Simulation summary

When tetragonal Al6CoLa in No. 123 is calculated with PET-OMAD-S (machine-learned potential) (remark: without LO-TO splitting), the highest optical phonon frequency at Γ is 404 cm^-1.

We ran DFT-r2SCAN on tetragonal GeTi2 in No. 140 (at the lattice parameters of Hf2Ge) and found that its mean nearest-neighbour distance is 2.768 Å and its ⟨dNN⟩ (Ti site, 15-fold coordination) is 3.204 Å.

When trigonal N3Y2Zr in No. 164 is calculated with DFT-PBEsol (remark: without LO-TO splitting), the highest optical phonon frequency at Γ is 507 cm^-1.

We ran DFT-r2SCAN on tetragonal CuMg2Sc in No. 139 and found that its D_calc is 3.340 g/cm^3, its mean nearest-neighbour distance is 2.838 Å, its lattice parameter along the a axis is 4.480 Å, its lattice parameter c is 15.56 Å and its ⟨dNN⟩ (Sc site, 4-fold coordination) is 2.716 Å.

When monoclinic Al2As3Ga2Sb in No. 5 (-3% biaxial strain parallel to (001)) is calculated with rev-vdW-DF2, the strain-induced change in total energy is 16.64 meV per atom and the mean biaxial stress (tension positive) is -3.678 GPa.

We ran DFT-r2SCAN on tetragonal BeBi4Ge2Zn in No. 82 (remark: metallic, and in good metals electrons carry most of the heat; the lattice part leaves out scattering by electrons, so may be too high) and found that its lowest ω_opt(Γ) (< 0 if imaginary) is 41.37 cm^-1, its direction-averaged lattice contribution to the thermal conductivity at 300 K is 12.61 W/(m K), its 300 K lattice thermal conductivity (LTC) transverse to the c axis is 13.01 W/(m K), its phonon thermal conductivity along the c-axis at 300 K is 11.82 W/(m K) and its mean phonon thermal conductivity κph at 300 K, excluding phonon-isotope scattering is 12.78 W/(m K).

When tetragonal PdTiZr in No. 123 is calculated with DFT-HSE06, the atomic volume is 18.0 Å³ per atom.

We ran DFT-r2SCAN on tetragonal HfIr2Si2 in No. 139 and found that its D_calc is 13.43 g/cm^3, its mean nearest-neighbour distance is 2.461 Å, its lattice parameter along the a axis is 3.956 Å, its lattice parameter c is 9.784 Å and its ⟨dNN⟩ (Ir site, 4-fold coordination) is 2.373 Å.

We ran DFT-r2SCAN on BaSr3Cu4Sb4 in C2/m and found that its formation energy from the elements is -0.83 eV atom⁻¹.

We ran LAK on orthorhombic Br2F2PdRb2 in No. 25 (remark: doubtful: it includes the strain energy of another functional's geometry) and found that its formation energy from the elements is -2.01 eV atom⁻¹.

We ran DFT-PBEsol on orthorhombic CaF6HgSr in No. 44 and found that its atomic volume is 14.5 Å³ per atom.

When tetragonal AgBa2LuO4 in No. 123 is calculated with DD-r2SCANH, the calculated VBM–CBM gap is 3.62 eV.

When tetragonal BaGeRhSi2 in No. 107 is calculated with SCAN+rVV10, the atomic volume is 19.6 Å³ per atom.

When tetragonal Ge2Nb2TiY in No. 99 is calculated with DFT-PBEsol, the lowest ω_opt(Γ) (< 0 if imaginary) is 114.2 cm^-1.

When Zn2Al in I4/mmm is calculated with DFT-r2SCAN, the calculated VBM–CBM gap is 0.00 eV.

When tetragonal O4SeZn in No. 88 is calculated with rVV10, the electron band mass is 0.32 m₀.

When rhombohedral Ir3VY2 in No. 166 is calculated with DFT-PBEsol (remark: without LO-TO splitting), the highest optical phonon frequency at Γ is 275 cm^-1.

When 2Ha-Se2Ta (uniaxially strained by +1.6% along [1-100], zero transverse strain) is calculated with r2SCAN+D3(BJ), the mean nearest-neighbour distance is 2.595 Å, the shortest Se–X distance (X in the first shell) is 2.595 Å and the longest center-to-vertex distance in the Se coordination polyhedron is 2.607 Å.

When rhombohedral As2Ge2S2Te3 in No. 160 is calculated with rVV10, the formation energy from the elements is -0.08 eV atom⁻¹.

We ran DFT-r2SCAN on orthorhombic AlMn3Zn2 in No. 65 and found that its magnetic moment per atom is 1.61 μB/atom.

When orthorhombic Cd2HgS2Te in No. 44 (-1.5% biaxial strain parallel to (010)) is calculated with Stillinger-Weber (force field), the strain-induced change in total energy is 3.833 meV per atom and the mean biaxial stress (tension positive) is -1.512 GPa.

When orthorhombic GaO in No. 71 is calculated with DFT-HSE06, the calculated direct gap Eg,dir is 3.149 eV.

We ran TM on Rb2LuGaBr5Cl in P1 (remark: doubtful: it includes the strain energy of another functional's geometry) and found that its mixing energy relative to Rb2LuGaBr6 and Rb2LuGaCl6 in the R-3 structure is -3.201 meV per atom.

When rhombohedral MgSeTe4Zn4 in No. 160 (at 4 gigapascals) is calculated with DFT-PBEsol (remark: doubtful), the ⟨ε∞⟩ is 8.037 and the long-wavelength index of refraction (isotropic average) is 2.835.

We ran MACE-MPA-0 (machine-learned potential) on tetragonal O6SbScSr2 in No. 87 ((110) biaxial strain, ε∥ = +1.6%, ε⊥ = 0) and found that its strain-induced change in total energy is 7.343 meV per atom and its mean biaxial stress (tension positive) is 5.251 GPa.

We ran DFT-r2SCAN on cubic CrMn2Si in No. 225 and found that its D_calc is 7.390 g/cm^3, its mean nearest-neighbour distance is 2.402 Å, its lattice parameter along the a axis is 5.548 Å and its ⟨dNN⟩ (Cr site, 8-fold coordination) is 2.402 Å.

When tetragonal AlNi7 in No. 139 (+0.75% biaxial strain parallel to (100)) is calculated with EAM (force field), the strain-induced change in total energy is 0.618 meV per atom and the mean biaxial stress (tension positive) is 1.178 GPa.

When trigonal MgS3Sr2 in No. 164 (at the lattice parameters of Ca2MgS3) is calculated with TASK, the calculated VBM–CBM gap is 3.45 eV.

When tetragonal AlGaN3Sc in No. 107 is calculated with DFT-r2SCAN (remark: doubtful), the electron band mass is 0.31 m₀.

When rhombohedral Al2BaBi2O7 in No. 155 (+1.5% biaxial strain parallel to (0001)) is calculated with HSE06+BSE, the exciton binding energy (lowest direct state) is 0.789 eV, the lowest optically allowed excitonic transition energy is 3.910 eV and the n at 589 nm including e–h interaction is 2.010.

When hexagonal B4Ta in No. 194 is calculated with SCAN, the formation energy from the elements is -0.21 eV atom⁻¹.

When hexagonal AsC2SeV4 in No. 187 is calculated with DFT-r2SCAN, the atomic volume is 12.0 Å³ per atom.